Simulation summary

* N on O's site near the interface of amorphous Al2O3 on bixbyite In2O3(001), 0.1 Å into the bixbyite In2O3 from interface 1: HISS (remark: one site in one model; a metastable level in HSE06; includes a wider rearrangement of the stack; the same calculation in HSE06 missed its lab check) thermodynamic charge transition level ε(+2/+1) above the valence-band maximum of bixbyite In2O3 2.40 eV, thermodynamic charge transition level ε(+1/0) above the valence-band maximum of bixbyite In2O3 1.65 eV